Simulation summary

formula; space group; case; theory; result
RuNaO3; No. 148; Mössbauer hyperfine parameters of 99Ru; r²SCAN; "Ru Mössbauer isomer shift with respect to ruthenium metal 0.04 mm/s; quadrupole coupling eQV_zz at the Ru site 0.41 mm/s; principal EFG component V_zz at the Ru site 5.33 ×10²¹ V/m²; asymmetry parameter of the electric field gradient at Ru 0.00"
Cs3K2PuF9; P-3m1; -; r2SCAN+U; "Pu 5f electron count per atom (filled states) 4.7; occupied Pu 5f band center relative to the valence band maximum -1.19 eV; F 2p electron count per atom (filled states) 5.7; occupied F 2p band center relative to the valence band maximum -2.15 eV"
ordered YSe0.75S0.25; No. 221; -; HSE; calculated electronic band gap 0.00 eV
AlInSr; No. 12; -; r²SCAN; "first-neighbor distance r(Al–Al) 2.70 Å; minimum In–Al interatomic distance 2.88 Å; minimum Sr–Al interatomic distance 3.36 Å"